DFT results

Hf2N in P42/mnm by GGA-PBE (remark: doubtful: it includes the strain energy of another functional's geometry) => E_form -1.33 eV per atom
BiRuO3 in R3c by GGA-PBEsol => E_form -1.04 eV per atom
CsRbAu2Te2 in Pmm2, 1:1 superlattice by DFT-LDA (remark: doubtful: it includes the strain energy of another functional's geometry) => E_form -0.64 eV per atom
ordered Sn0.5Si0.5O2 in Pmn21 by MACE-MPA-0+D3(BJ) (machine-learned potential) => E_form -2.28 eV per atom
Fe4PdPtNi2 in P4/mmm, 2 + 2 superlattice by GGA-PBEsol => E_form -0.10 eV per atom
ordered WGe0.25Si1.75 in Imm2 by GGA-PBE (remark: doubtful: it includes the strain energy of another functional's geometry) => E_form -0.27 eV per atom
YBiO2Cl2 in P21/m, 4 + 4 superlattice by GGA-PBE (remark: doubtful: it includes the strain energy of another functional's geometry) => E_form -2.14 eV per atom
Cu2MnSnSe2S2 in P-421m, 2:2 superlattice by RPBE (remark: doubtful: it includes the strain energy of another functional's geometry) => E_form -0.34 eV per atom
HfZr3C2N2 in Cmmm, 1:1 superlattice by rSCAN (remark: doubtful: it includes the strain energy of another functional's geometry) => E_form -1.60 eV per atom
BaPtAl in P-6m2 by r²SCAN (remark: doubtful: it includes the strain energy of another functional's geometry) => E_form -0.78 eV per atom
ordered Hg0.5Zn0.5Se in R3m by PBEsol+D3 => E_form -0.35 eV per atom
Ni3Sn2BiSb in Cm, 1:1 superlattice by DFT-LDA (remark: doubtful: it includes the strain energy of another functional's geometry) => E_form -0.19 eV per atom
Fe2Co3Ni3 in P-4m2 by GGA-PBE => E_form -0.05 eV per atom
ZrRu3C in Pm-3m by MS2 (remark: doubtful: it includes the strain energy of another functional's geometry) => E_form -0.30 eV per atom
Cd4S2TeSe in P-4m2, 3:3 superlattice by GGA-PBEsol => E_form -0.52 eV per atom
MnFe2Ni in Pmmm by SevenNet-0 (machine-learned potential) => E_form 0.03 eV per atom
Na2SiO3 in Cmc21 by MACE-MPA-0 (machine-learned potential) => E_form -2.49 eV per atom [experimental value: formation enthalpy -383.91 kcal/mol (298 K)]
Cs2CdPbBr3Cl3 in R3m, 1 + 1 superlattice by GGA-PBE (remark: doubtful: it includes the strain energy of another functional's geometry) => E_form -1.56 eV per atom
Hf4Pt2AlGa in Pmmm, 2:2 superlattice by r²SCAN => E_form -0.71 eV per atom
Sn2Ge2S4Se3Te in P3m1, 2:2 superlattice by DFT-LDA => E_form -0.25 eV per atom
AgCu3Ni2Al2 in Pmm2 by r²SCAN+rVV10 (remark: doubtful: it includes the strain energy of another functional's geometry) => E_form -0.18 eV per atom
Ni2AgSn in Fm-3m by SevenNet-l3i5 (machine-learned potential) => E_form -0.06 eV per atom
ordered PdSi0.5Ge0.5 in P21/c, 2:2 superlattice by r²SCAN+rVV10 (remark: doubtful: it includes the strain energy of another functional's geometry) => E_form -0.47 eV per atom
RuPtNi2Si4 in Pm, 1 + 1 superlattice by GGA-PBE => E_form -0.57 eV per atom